Computed values

Calculations on Ga₄GeSb₂Se (I4̄2m, tetragonal) with derived from AMSET without the carriers' screening of phonons (r2SCAN's bands fitted to HSE06's, with spin-orbit coupling), and from the phonons' Boltzmann equation (r2SCAN+rVV10) yield a peak p-type ZT at 600 K with the lattice thermal conductivity scaled from 300 K of 0.342.

Calculations on ordered SrSe₀.₇₅S₀.₂₅ (R3̄m, rhombohedral) with derived from AMSET without the carriers' screening of phonons (r2SCAN's bands fitted to HSE06's, with spin-orbit coupling), and from the phonons' Boltzmann equation (r2SCAN+rVV10) yield a peak p-type ZT at 600 K with the lattice thermal conductivity scaled from 300 K of 0.0342.

With derived from AMSET without the carriers' screening of phonons (r2SCAN's bands fitted to HSE06's, with spin-orbit coupling), and from the phonons' Boltzmann equation (r2SCAN+rVV10), we obtain for kesterite Ag₂ZnGeS₄ (I4̄, tetragonal) a peak p-type ZT at 600 K with the lattice thermal conductivity scaled from 300 K of 1.03.

Calculations on ScNbNi2Pb2 (R3m) with derived from AMSET without the carriers' screening of phonons (r2SCAN's bands fitted to HSE06's, with spin-orbit coupling), and from the phonons' Boltzmann equation (r2SCAN) yield a peak p-type ZT at 600 K with the lattice thermal conductivity scaled from 300 K of 0.456.

Calculations on chalcopyrite zinc tin phosphide with derived from AMSET without the carriers' screening of phonons (r2SCAN's bands fitted to HSE06's, with spin-orbit coupling), and from the phonons' Boltzmann equation (r2SCAN) yield a peak p-type ZT at 600 K with the lattice thermal conductivity scaled from 300 K of 0.163.

With derived from AMSET without the carriers' screening of phonons (r2SCAN's bands fitted to HSE06's, with spin-orbit coupling), and from the phonons' Boltzmann equation (r2SCAN+rVV10), we obtain for CuGaTeS (Cc, monoclinic) a peak p-type ZT at 600 K with the lattice thermal conductivity scaled from 300 K of 0.23.

With derived from AMSET without the carriers' screening of phonons (r2SCAN's bands fitted to HSE06's, with spin-orbit coupling), and from the phonons' Boltzmann equation (r2SCAN+rVV10), we obtain for stannite Cu₂ZnSiTe₄ (I4̄2m, tetragonal) a peak p-type ZT at 600 K with the lattice thermal conductivity scaled from 300 K of 0.366.

With derived from AMSET without the carriers' screening of phonons (r2SCAN's bands fitted to HSE06's, with spin-orbit coupling), and from the phonons' Boltzmann equation (r2SCAN+rVV10), we obtain for Ga₄GeAs₂Te (I4̄2m, tetragonal) a peak p-type ZT at 600 K with the lattice thermal conductivity scaled from 300 K of 0.214.

With derived from AMSET without the carriers' screening of phonons (r2SCAN's bands fitted to HSE06's, with spin-orbit coupling), and from the phonons' Boltzmann equation (r2SCAN+rVV10), we obtain for Cu₂CdGeTeS₃ (Cm, monoclinic) a peak p-type ZT at 600 K with the lattice thermal conductivity scaled from 300 K of 0.577.

Calculations on Bi₂Ge₃O₉ (P6₃/m, hexagonal) with derived from AMSET without the carriers' screening of phonons (r2SCAN's bands fitted to HSE06's, with spin-orbit coupling), and from the phonons' Boltzmann equation (r2SCAN) yield a peak p-type ZT at 600 K with the lattice thermal conductivity scaled from 300 K of 0.136.

Calculations on β-NaFeO2-type magnesium silicon nitride with derived from AMSET without the carriers' screening of phonons (r2SCAN's bands fitted to HSE06's, with spin-orbit coupling), and from the phonons' Boltzmann equation (r2SCAN) yield a peak p-type ZT at 600 K with the lattice thermal conductivity scaled from 300 K of 0.0131.

With derived from AMSET without the carriers' screening of phonons (r2SCAN's bands fitted to HSE06's, with spin-orbit coupling), and from the phonons' Boltzmann equation (r2SCAN), we obtain for half-Heusler TiPdSn (F-43m) a peak p-type ZT at 600 K with the lattice thermal conductivity scaled from 300 K of 0.548.

With derived from AMSET without the carriers' screening of phonons (r2SCAN's bands fitted to HSE06's, with spin-orbit coupling), and from the phonons' Boltzmann equation (r2SCAN+rVV10), we obtain for Mg3HgTe4 (I-42m) (temperature: 300) a peak p-type ZT at 600 K with the lattice thermal conductivity scaled from 300 K of 0.441.

Calculations on wurtzite zinc telluride (P6₃mc, hexagonal) (temperature: 300) with derived from AMSET without the carriers' screening of phonons (r2SCAN's bands fitted to HSE06's, with spin-orbit coupling), and from the phonons' Boltzmann equation (r2SCAN+rVV10) yield a peak p-type ZT at 600 K with the lattice thermal conductivity scaled from 300 K of 0.104.

Calculations on Sr₃Ga₂As₄ (C2/c, monoclinic) with derived from AMSET without the carriers' screening of phonons (r2SCAN's bands fitted to HSE06's, with spin-orbit coupling), and from the phonons' Boltzmann equation (r2SCAN+rVV10) yield a peak p-type ZT at 600 K with the lattice thermal conductivity scaled from 300 K of 0.217.

With derived from AMSET without the carriers' screening of phonons (r2SCAN's bands fitted to HSE06's, with spin-orbit coupling), and from the phonons' Boltzmann equation (r2SCAN+rVV10), we obtain for ZnGaAsS (R3m, rhombohedral) a peak p-type ZT at 600 K with the lattice thermal conductivity scaled from 300 K of 0.066.

Calculations on Cd4SiSe6 (Cc) with derived from AMSET without the carriers' screening of phonons (r2SCAN's bands fitted to HSE06's, with spin-orbit coupling), and from the phonons' Boltzmann equation (r2SCAN+rVV10) yield a peak p-type ZT at 600 K with the lattice thermal conductivity scaled from 300 K of 0.497.

With derived from AMSET without the carriers' screening of phonons (r2SCAN's bands fitted to HSE06's, with spin-orbit coupling), and from the phonons' Boltzmann equation (r2SCAN+rVV10), we obtain for CaY₂Te₄ (P2/m, monoclinic) a peak p-type ZT at 600 K with the lattice thermal conductivity scaled from 300 K of 0.171.

With derived from AMSET without the carriers' screening of phonons (r2SCAN's bands fitted to HSE06's, with spin-orbit coupling), and from the phonons' Boltzmann equation (r2SCAN+rVV10), we obtain for AgCd₂InS₄ (Pmn2₁, orthorhombic) (temperature: 300) a peak p-type ZT at 600 K with the lattice thermal conductivity scaled from 300 K of 0.472.

With derived from AMSET without the carriers' screening of phonons (r2SCAN's bands fitted to HSE06's, with spin-orbit coupling), and from the phonons' Boltzmann equation (r2SCAN+rVV10), we obtain for anorpiment (As2S3) (P-1) a peak p-type ZT at 600 K with the lattice thermal conductivity scaled from 300 K of 0.361.

With derived from AMSET without the carriers' screening of phonons (r2SCAN's bands fitted to HSE06's, with spin-orbit coupling), and from the phonons' Boltzmann equation (r2SCAN+rVV10), we obtain for antiperovskite Ca₃SbN a peak p-type ZT at 600 K with the lattice thermal conductivity scaled from 300 K of 0.095.

With derived from AMSET without the carriers' screening of phonons (r2SCAN's bands fitted to HSE06's, with spin-orbit coupling), and from the phonons' Boltzmann equation (r2SCAN+rVV10), we obtain for Mg₂HgSe₃ (Cc, monoclinic) a peak p-type ZT at 600 K with the lattice thermal conductivity scaled from 300 K of 0.484.

Calculations on Mg₃SeS₂ (P3̄m1, trigonal) (temperature: 600, bands: hse06, carriers: holes, doping: 19) with derived from AMSET without the carriers' screening of phonons (r2SCAN's bands fitted to HSE06's, with spin-orbit coupling), and from the phonons' Boltzmann equation (r2SCAN) yield a peak p-type ZT at 600 K with the lattice thermal conductivity scaled from 300 K of 0.0415.

Calculations on Bi4In2Se9 (P-3c1) with derived from AMSET without the carriers' screening of phonons (r2SCAN's bands fitted to HSE06's, with spin-orbit coupling), and from the phonons' Boltzmann equation (r2SCAN+rVV10) yield a peak p-type ZT at 600 K with the lattice thermal conductivity scaled from 300 K of 0.315.